First-principles data

We ran r²SCAN+rVV10 on HfCl4 adsorbed on a full inhibitor layer of aniline (bound by aniline → C6H6N* + ½ H2; 3.4 per nm²), less one molecule per cell, on bare WC(0001), ending in W (0.88 nm² cell) (remark: the layer has a lower form) and found that its shortest distance from the molecule's Cl to the surface's W is 2.50 Å, its shortest distance from the molecule's Hf to the surface's W is 2.86 Å, its height of the precursor's Hf above the undisturbed layer's top heavy atom is -0.9 Å and its net Bader charge of the adsorbed molecule is -0.75 e. We ran transition-state theory on r²SCAN+rVV10 on H2 adsorbed on a full inhibitor layer of ethanol (bound by EtOH + OH* → C2H5O* + H2O; 3.4 per nm²) on amorphous WO3 with 4.1 OH per nm² (a model of tungsten's native oxide) (1.46 nm² cell) (remark: this method missed its lab check on layers' densities and losses; one patch of a glass that a learned potential made) and found that its Arrhenius activation energy of molecular desorption (250 °C) is 0.01 eV, its log10 of the prefactor of molecular desorption in s⁻¹ (250 °C) is 12.7, its log10 of the rate constant of molecular desorption in s⁻¹ (150 °C) is 12.6, its log10 of the rate constant of molecular desorption in s⁻¹ (250 °C) is 12.6, its log10 of the rate constant of molecular desorption in s⁻¹ (350 °C) is 12.6 and its log10 of the rate constant of molecular desorption in s⁻¹ (450 °C) is 12.6. When bis(ethylcyclopentadienyl)ruthenium adsorbed on a full inhibitor layer of aniline (bound by aniline + OH* → C6H6N* + H2O; 4.6 per nm²), less one molecule per cell, on hydroxylated m-HfO₂(-111) (2.3 terminal OH/nm², 2.3 bridging OH/nm²) (cell footprint 1.31 nm²) is calculated with transition-state theory on optB88-vdW//r²SCAN+rVV10 (remark: not checked against measurements; with estimated vibrations), the Arrhenius activation energy of molecular desorption (250 °C) is 0.91 eV, the log10 of the rate constant of molecular desorption in s⁻¹ (150 °C) is 7.3, the log10 of the rate constant of molecular desorption in s⁻¹ (250 °C) is 9.4 and the log10 of the rate constant of molecular desorption in s⁻¹ (350 °C) is 10.8. We ran transition-state theory on rev-vdW-DF2//r²SCAN+rVV10 on the reaction Ru(EtCp)(dmpd) → C14H19Ru* + H* (by C-H scission; Ru(EtCp)(dmpd) = (2,4-dimethylpentadienyl)(ethylcyclopentadienyl)ruthenium) at a full inhibitor layer of butanethiol (bound by BuSH → C4H9S* + ½ H2; 6.1 per nm²) on pristine Cu(111) (1.48 nm² slab cell, gas phase at 10 Pa) (remark: not checked against measurements; a surface atom is drawn up, over an unknown barrier; from a constrained structure, not a true saddle; includes a rearrangement of the surface; the final products' energy is unknown; the inhibitors move aside, over an unknown barrier; with estimated vibrations) and found that its log10 of the net rate per site in s⁻¹, ignoring competing reactions (150 °C) is -43.9, its log10 of the net rate per site in s⁻¹, ignoring competing reactions (250 °C) is -35.7 and its log10 of the net rate per site in s⁻¹, ignoring competing reactions (350 °C) is -30.1. When the reaction Ru(EtCp)2 → Ru(EtCp)* + EtCp* (Ru(EtCp)2 = bis(ethylcyclopentadienyl)ruthenium) at a full inhibitor layer of trimethoxy(propyl)silane (bound by Si(nPr)(OMe)3 → SiC6H15O3* + ½ H2; 1.4 per nm²), less one molecule per cell, on pristine Co(0001) (cell footprint 1.47 nm²) is calculated with rev-vdW-DF2//r²SCAN+rVV10 (remark: not checked against measurements; from a constrained structure, not a true saddle), the transition-state energy (relative to the separated reactants) is 0.61 eV and the shift of the transition-state energy by the inhibitor (inhibited less uninhibited surface, each at its best site) is 0.99 eV. When the reaction N-H* + Ru(dmbd)(CO)3 → N-Ru(CO)3(dmbd·H)* (Ru(dmbd)(CO)3 = tricarbonyl(2,3-dimethylbutadiene)ruthenium) on β-Si₃N₄(0001) with 6.0 Si-H/nm² and 6.0 NH/nm² (cell footprint 1.50 nm²) is calculated with r²SCAN+rVV10 (remark: this method missed its lab check on barriers; a lower path may exist), the activation barrier (from the adsorbed state) is 3.20 eV and the transition-state energy (relative to the separated reactants) is 2.57 eV. We ran transition-state theory on rev-vdW-DF2//r²SCAN+rVV10 on the reaction TiI4 → TiI3* + I* at a full inhibitor layer of aniline (bound by aniline → C6H6N* + ½ H2; 1.9 per nm²) on pristine Ru(0001) (1.57 nm² slab cell, gas phase at 10 Pa) (remark: not checked against measurements; from a constrained structure, not a true saddle; other bonds change too; the inhibitors move aside, over an unknown barrier; with estimated vibrations) and found that its log10 of the reverse rate constant in s⁻¹ (400 °C) is 12.2 and its log10 of the reaction probability per collision (400 °C) is 0.0. When H2 adsorbed on amorphous Al₂O₃ with 7.2 OH/nm² after Ru(chd)(CO)₃ → Ru(chd)(CO)₂* + CO (cell footprint 1.11 nm²) is calculated with transition-state theory on r²SCAN+rVV10 (remark: not checked against measurements; one patch of a glass that a learned potential made; the slab has a lower form), the Arrhenius activation energy of molecular desorption (250 °C) is 0.02 eV, the log10 of the prefactor of molecular desorption in s⁻¹ (250 °C) is 13.2, the log10 of the rate constant of molecular desorption in s⁻¹ (250 °C) is 13.0, the log10 of the rate constant of molecular desorption in s⁻¹ (350 °C) is 13.0 and the log10 of the rate constant of molecular desorption in s⁻¹ (450 °C) is 13.0. When the reaction O-[C6H11]* + Ru(EtCp)2 → O-Ru(EtCp)* + [C6H11]EtCp (Ru(EtCp)2 = bis(ethylcyclopentadienyl)ruthenium) at a full inhibitor layer of 3-hexyne (bound by hexyne + H* → C6H11*; 2.8 per nm²) on wurtzite CoO(0001) with 5.7 bridging OH per nm² (a model of cobalt's native oxide) (1.40 nm² cell, gas at 10 Pa) is calculated with transition-state theory on rev-vdW-DF2//r²SCAN+rVV10 (remark: not checked against measurements; from a constrained structure, not a true saddle; this method nearly closes the oxide's gap; with estimated vibrations), the log10 of the rate constant of the reaction from the adsorbed state in s⁻¹ (250 °C) is -47.0. When the reaction [C4H7O]* + Mo(cht)(CO)3 → [C4H7O]Mo(cht)(CO)2* + CO (Mo(cht)(CO)3 = tricarbonyl(cycloheptatriene)molybdenum) at a full inhibitor layer of butanal (bound by butanal → C4H7O* + ½ H2; 4.0 per nm²), less one molecule per cell, on pristine W(110) (1.48 nm² slab cell, gas phase at 10 Pa) is calculated with transition-state theory on rev-vdW-DF2//r²SCAN+rVV10 (remark: not checked against measurements; a spectator ligand has slipped on or left its metal; an unconfirmed saddle; the separated products may be too high; with estimated vibrations), the log10 of the net rate per site in s⁻¹, ignoring competing reactions (150 °C) is -10.7, the log10 of the net rate per site in s⁻¹, ignoring competing reactions (250 °C) is -6.2 and the log10 of the net rate per site in s⁻¹, ignoring competing reactions (350 °C) is -3.1. We ran r²SCAN+rVV10 on the reaction C4H9S* → C4H8 + SH* at a full inhibitor layer of butanethiol (bound by BuSH → C4H9S* + ½ H2; 7.0 per nm²) on pristine Rh(111) (cell footprint 0.99 nm²) (remark: this method missed its lab check on layers' densities and losses; a higher saddle may lie on the way; a lower path may exist; r2SCAN+rVV10's magnetism here may be an artefact) and found that its activation barrier is 2.36 eV. When MoCl5 adsorbed on a full inhibitor layer of ethanol (bound by EtOH → C2H5O* + H*; 5.1 per nm²) on clean (001) surface of C54-TiSi₂ (1.57 nm² slab cell, gas phase at 10 Pa) is calculated with transition-state theory on rev-vdW-DF2//r²SCAN+rVV10 (remark: not checked against measurements; the adsorbed precursor is ionized, so this holds only at about one per cell; the slab has a lower form; with estimated vibrations), the log10 of the equilibrium fractional coverage by the intact molecule, ignoring reactions (400 °C) is -4.5. When the reaction C12H28NSi* + H2 → SiMe2(nOct)(NMe2) + H* at a full inhibitor layer of (dimethylamino)dimethyl(octyl)silane (bound by SiMe2(nOct)(NMe2) → SiC12H28N* + ½ H2; 1.1 per nm²) on pristine TiN(100) (1.78 nm² slab cell, gas phase at 10 Pa) is calculated with transition-state theory on r²SCAN+rVV10 (remark: this method missed its lab check on layers' densities and losses; crowded by its periodic images; the reference surface relaxed to a lower form), the Arrhenius activation energy of the reaction from the adsorbed state (250 °C) is 0.61 eV, the log10 of the prefactor of the reaction from the adsorbed state in s⁻¹ (250 °C) is 11.8, the log10 of the rate constant of the reaction from the adsorbed state in s⁻¹ (250 °C) is 5.9, the log10 of the reverse rate constant in s⁻¹ (250 °C) is 2.7 and the log10 of the reaction probability per collision (250 °C) is -11.5. We ran transition-state theory on ωB97M-V//r²SCAN+rVV10 on (cyclopentadienyl)tris(dimethylamido)hafnium adsorbed on fully OH-covered 4H-SiC(0001) with one OH on each top Si site (cell footprint 0.98 nm²) (remark: not checked against measurements; on the hexagonally stacked one of this polytype's two terraces) and found that its Arrhenius activation energy of molecular desorption (250 °C) is 0.76 eV, its log10 of the rate constant of molecular desorption in s⁻¹ (150 °C) is 10.0, its log10 of the rate constant of molecular desorption in s⁻¹ (250 °C) is 11.8 and its log10 of the rate constant of molecular desorption in s⁻¹ (350 °C) is 12.9. When tricarbonyl(trimethylenemethane)ruthenium adsorbed on a full inhibitor layer of butanethiol (bound by BuSH → C4H9S* + ½ H2; 5.0 per nm²), less one molecule per cell, on Mo(110), with half a layer of O in threefold hollows (2×1) (1.82 nm² cell) is calculated with r²SCAN+rVV10 (remark: not checked against measurements; the reference layer relaxed to a lower form), the molecular adsorption energy (negative if bound) is -0.47 eV. We ran r²SCAN+rVV10 on the reaction Mo(cht)(CO)2* + H2 → MoH(cht)(CO)2* + H* (with that H on an atom that held the fragment) on amorphous MoO3 with 4.1 OH per nm² (a model of molybdenum's native oxide), carrying the product of Mo(cht)(CO)3 → Mo(cht)(CO)2* + CO (cell footprint 1.46 nm²) (remark: one patch of a glass that a learned potential made; the precursor's own reaction is doubtful; the reference surface relaxed to a lower form; the surface rearranged as it relaxed) and found that its Bader charge of the reacting O atom at the transition state is -1.07 e and its Bader charge of the reacting Mo atom at the transition state is 1.66 e. When bis(ethylcyclopentadienyl)ruthenium adsorbed on a full inhibitor layer of acetylacetone (enol) (bound by Hacac + OH* → C5H7O2* + H2O; 2.5 per nm²), less one molecule per cell, on amorphous RuO₂ film on Ru(0001) bearing 3.8 OH/nm² (model of the native oxide on Ru) (cell footprint 1.57 nm²) is calculated with rev-vdW-DF2//r²SCAN+rVV10 (remark: not checked against measurements; its electronic state is in doubt; one patch of a glass that a learned potential made), the molecular adsorption energy (negative if bound) is -1.11 eV. When the reaction CoCp(CO)2 → Co(C5H5)(CO)* + CO (CoCp(CO)2 = dicarbonyl(cyclopentadienyl)cobalt) at a full inhibitor layer of acetic acid (bound by AcOH + OH* → C2H3O2* + H2O; 3.4 per nm²) on amorphous SiO₂ surface with an OH density of 4.1 nm⁻² (1.45 nm² slab cell, gas phase at 10 Pa) is calculated with transition-state theory on r²SCAN+rVV10 (remark: not checked against measurements; from a constrained structure, not a true saddle; one patch of a glass that a learned potential made; the slab has a lower form; with estimated vibrations), the log10 of the prefactor of the reaction from the adsorbed state in s⁻¹ (250 °C) is 13.1 and the log10 of the rate constant of the reaction from the adsorbed state in s⁻¹ (250 °C) is -9.9. When H2 adsorbed on hydroxylated monoclinic ZrO2(-111), with 4.5 bridging OH per nm², carrying the product of Mo(C6H6)2 → Mo(C6H6)* + C6H6 (cell footprint 1.33 nm²) is calculated with ωB97M-V//r²SCAN+rVV10 (remark: not checked against measurements; the precursor's own reaction is doubtful), the molecular adsorption energy (negative if bound) is -0.13 eV. When the reaction Ru(acac)2* + H2 → RuH(acac)* + Hacac on AlN(0001), with NH2 on three in four of the top Al atoms and NH3 on the rest, carrying the product of N-H* + Ru(acac)3 → N-Ru(acac)2* + Hacac (1.00 nm² cell) is calculated with HSE06-D3(BJ)//r²SCAN+rVV10 (remark: not checked against measurements; the polar slab has an unscreened field; the precursor's own reaction is doubtful), the reaction energy (from the separated reactants to the separated products) is 0.26 eV. When the initial uptake of MoOCl4 with no inhibitor on W(110) + ½ ML O (3-fold, 2×1) vs. amorphous SiO₂, 4.1 OH/nm² (under 10 Pa of precursor) is calculated with transition-state theory on optB88-vdW//r²SCAN+rVV10 (no better than guessing on published processes) (remark: r2SCAN+rVV10 missed its lab check on sticking probabilities; first steps on ideal surfaces, not a film's selectivity; one patch of a glass that a learned potential made; the slab has a lower form; this approach missed its lab check on selectivity; uptake on O-covered W may be too high), the log10 of the uptake rate on O-covered W over that on SiO2 (250 °C) is 1.1, the log10 of the uptake rate on O-covered W over that on SiO2 (400 °C) is 1.9 and the log10 of the uptake rate on O-covered W over that on SiO2 (550 °C) is 2.3.